formula & symmetry & case & functional & remark & result \\
\hline
In4SeS3 & No. 1 & under biaxial strain of +0.75% in the (001) plane & r²SCAN+D3(BJ) & - & hole mass (harmonic mean over directions) 0.395 m_e; energy relative to the unstrained cell 0.442 meV/atom; mean in-plane stress, positive in tension 0.450 GPa \\
AsSbSe2Te & No. 160 & - & PBE+D3(BJ) & doubtful: the gap is so narrow that the bands may be inverted & hole mass (harmonic mean over directions) 0.117 m_e \\
Ba3HfTi2O9 & Pmm2 & +1.2% biaxial strain in the (100) plane & r²SCAN & doubtful & hole mass (harmonic mean over directions) 1.360 m_e \\
In4AlGa3P6As2 & No. 6 & (001)-plane biaxial strain: -2.4%, cell clamped out of plane & PBE & doubtful: the gap is so narrow that the bands may be inverted & hole mass (harmonic mean over directions) 0.134 m_e \\